DFT results

Formula; System; Functional; Remark; Tr(ε_static)/3; Static relative permittivity along the film normal; εs along a; Static relative permittivity along the b axis; Total (ionic + electronic) dielectric constant in the c direction
perovskite compound SrTiO3; (111) film at -3% biaxial strain, space group C2/m, pseudocubic axes a ≤ b ≤ c, single domain at 0 K and fixed strain; GGA-PBEsol; "the same calculation in r2SCAN+rVV10 missed its lab check; functionals disagree over twofold along one direction; omits the quantum motion that keeps real SrTiO3 non-polar"; 285; 453; 277; 288; 288